## amorphous phase of In-Ga-Zn-O with 3:1:2 cation stoichiometry, O atom (bonded to 2 Ga and 2 Zn; 3.18 Å from the defect) at an O vacancy (charge +2; the missing O was bonded to 2 In and 1 Ga; nearest metals Ga at 2.4 Å, In at 2.6 Å, Ga at 3.2 Å, In at 3.3 Å and Zn at 3.4 Å)
r2SCAN results
remark: such values missed their lab check; a learned potential made the glass
electric quadrupole coupling constant C_Q of the O-17 nucleus: -2.87 MHz
quadrupolar asymmetry parameter η_Q: 0.86

## Ti substituting for Al at the Σ5 (310)[001] symmetric tilt grain boundary in CsCl-type RhAl, one solute atom per 0.84 nm²
RPBE results
remark: not checked against measurements
Rice-Wang change in work of separation per solute atom, solute at its most stable site on either fracture surface (negative if embrittling): -0.07 eV

## the gas-phase dissociative ionization e⁻ + nPrOH → CH3CH2CH2O⁺ (rearranged) + H + 2 e⁻, parent molecule: 1-propanol
r²SCAN-D4//ωB97X-D3(BJ) results
0 K thermochemical threshold energy: 10.37 eV

## W adatom on Au(111)
PBEsol results
remark: the same calculation in r2SCAN+rVV10 missed its lab check on metal adatoms; the adatom is metastable, as it's lower once it enters or rearranges the surface
E_b of the adatom relative to the free atom (negative = bound): -3.629 eV

## Mg₂Tl (P-62m), r2SCAN structure
PBEsol results
⟨v_F⟩: 9.22 ×10⁵ m/s

## CH₃OH on CH₂CHCH₂/Mo(110) at a precoverage of 2.7 CH₂CHCH₂/nm², 1.12 nm² cell
optB88-vdW//rev-vdW-DF2 results
remark: the same calculation in rev-vdW-DF2 missed its lab check on clean surfaces
ΔE_ads (negative for stable adsorption): -0.70 eV
change in adsorption energy relative to the clean surface (positive = weaker binding): 0.17 eV

## a 5-atom Cu cluster on Si(100)-(2×1), with one OH and one H on each dimer, and every OH on the same side of the row, lowest form found, unreacted with the surface
r²SCAN+rVV10 results
remark: this method missed its lab check; an atom lies within the surface; rests on an intact structure that is metastable against reacting with the surface
energy per atom relative to the bulk metal: 1.24 eV
binding energy per atom relative to free atoms (positive = bound): 2.89 eV
binding energy relative to separate adsorbed clusters of 3 and 2 atoms (positive if bound): 1.23 eV

## an extra Al atom in amorphous LaAlO3, mean over cells' lowest sites
r2SCAN results
remark: not checked against measurements; a learned potential made the glass; a charge between them is left out, as it didn't stay on the guest
(+1/+3) CTL above the VBM: 3.51 eV